Simulation summary

wurtzite (B4) ZnO with a bare (101̄0) surface, C atom (in C2H6Al; bonded to 3 H and Al, and to Zn of the surface) of the adsorbed product of the step AlMe3 → AlMe2* + Me*, surface concentration Γ = 0.75 nm⁻² / r²SCAN ΔSCF on r²SCAN+rVV10 geometries (remark: its lab check passed, but had no case like this; the product may have lower forms) / C 1s binding energy (referenced to the vacuum level of the adsorbate-free surface, calibrated to one measured line): 289.07 eV
bare W(110) surface, C atom (in C2H6Ga; bonded to 3 H and Ga) of the adsorbed product of the step GaMe3 → GaMe2* + Me*, surface concentration Γ = 0.88 nm⁻² / r²SCAN ΔSCF on r²SCAN+rVV10 geometries (remark: its lab check passed, but had no case like this; the product may have lower forms) / C 1s BE (vs. E_F, one-point calibration to experiment): 283.42 eV
bare cubic TaN(100), distorted, C atom (bonded to 3 H and N; one of 8 alike) of intact adsorbed Hf(NMe2)4, coverage 0.65 per nm² / PBEsol ΔSCF on r²SCAN+rVV10 geometries (remark: its lab check passed, but had no case like this; the thin slab distorts; the surface is metastable, as it has a lower form; the slab is probably too thin, so it may be 0.4 eV off; the hole is probably overscreened in this small cell; a charge-transfer final state, so the main line may lie higher) / C 1s BE (vs. E_F, one-point calibration to experiment): 286.98 eV
α-cristobalite SiO₂(101) slab with single (Q3) silanols at a coverage of 4.9 nm⁻², C atom (in a molecule with no bond to the surface; bonded to 3 H and N) of intact adsorbed MeNHNH2, surface concentration Γ = 0.61 nm⁻² / HSE06 ΔSCF on r²SCAN+rVV10 geometries (remark: its lab check passed, but had no case like this) / C 1s binding energy (referenced to the vacuum level of the adsorbate-free surface, calibrated to one measured line): 291.92 eV
p(2×2) asymmetric-dimer reconstruction of clean Ge(100), C atom (bonded to 2 C and O) of intact adsorbed hexafluoroacetylacetone (enol), surface concentration Γ = 0.78 nm⁻² / r²SCAN ΔSCF on r²SCAN+rVV10 geometries (remark: its lab check passed, but had no case like this; less sure, as electrons probably drifted into a level that the hole pulls down) / C 1s binding energy (referenced to the vacuum level of the adsorbate-free surface, calibrated to one measured line): 290.92 eV
F-terminated m-HfO₂(1̄11) (18.3 F nm⁻²), C atom (bonded to 2 O and C) of intact adsorbed EtCOOH, surface concentration Γ = 0.76 nm⁻² / HSE06 ΔSCF on r²SCAN+rVV10 geometries (remark: its lab check passed, but had no case like this; the surface is metastable, as it has a lower form; a bond of the surface opens; less sure, as electrons probably drifted into a level that the hole pulls down) / C 1s binding energy (referenced to the vacuum level of the adsorbate-free surface, calibrated to one measured line): 296.36 eV
bare Pd(111) surface, C atom (in CH3; bonded to 3 H, and to Pd of the surface) of the adsorbed product of the step AlMe3 → AlMe2* + Me*, surface concentration Γ = 0.95 nm⁻² / r²SCAN ΔSCF on r²SCAN+rVV10 geometries (remark: its lab check passed, but had no case like this; the product may have lower forms) / C 1s BE (vs. E_F, one-point calibration to experiment): 282.94 eV
bare Cu(111), C atom (in CO; bonded to O, and to 3 Cu of the surface) of the adsorbed product of the step Ni(CO)4 → Ni(CO)3* + CO*, coverage 1.14 per nm² / RPBE ΔSCF on r²SCAN+rVV10 geometries (remark: its lab check passed, but had no case like this; the product may have lower forms) / C 1s BE (vs. E_F, one-point calibration to experiment): 285.52 eV
hydroxylated bixbyite Y2O3(111), with 3.1 bridging OH per nm², C atom (in C5HF6O2; bonded to O and 2 C; one of 2 alike) of reacted hexafluoroacetylacetone (enol) (split into C5HF6O2 (on Y) and H (on O)), coverage 0.52 per nm² / HSE06 ΔSCF on r²SCAN+rVV10 geometries (remark: its lab check passed, but had no case like this; other products may be lower; less sure, as electrons probably drifted into a level that the hole pulls down) / C 1s binding energy (referenced to the vacuum level of the adsorbate-free surface, calibrated to one measured line): 292.16 eV
Ru(0001) surface with a 1/4 ML p(2×2) oxygen adlayer in hcp hollow sites, C atom (in C8H20N2Si; bonded to 3 H and C; C-C 1.53 Å; one of 5 alike) of reacted SiH2(NHtBu)2 (split into C8H20N2Si (on O and Ru) and 2 × H (on Ru)), surface concentration Γ = 0.57 nm⁻² / r²SCAN ΔSCF on r²SCAN+rVV10 geometries (remark: its lab check passed, but had no case like this; other products may be lower) / C 1s BE (vs. E_F, one-point calibration to experiment): 284.50 eV
surface-hydroxylated m-ZrO₂(1̄11) (4.5 OH_br/nm²), C atom (bonded to 3 H and Si; one of 3 alike) of intact adsorbed SiMe3(OMe), surface concentration Γ = 0.75 nm⁻² / HSE06 ΔSCF on r²SCAN+rVV10 geometries (remark: its lab check passed, but had no case like this; a bond of the surface opens) / C 1s binding energy (referenced to the vacuum level of the adsorbate-free surface, calibrated to one measured line): 289.59 eV
bare β-Si₃N₄ (101̄0) surface, C atom (bonded to O, and to 2 N of the surface) of intact adsorbed CO, surface concentration Γ = 0.76 nm⁻² / PBEsol ΔSCF on r²SCAN+rVV10 geometries (remark: its lab check passed, but had no case like this; a bond of the surface opens; less sure, as electrons probably drifted into a level that the hole pulls down) / C 1s binding energy (referenced to the vacuum level of the adsorbate-free surface, calibrated to one measured line): 293.56 eV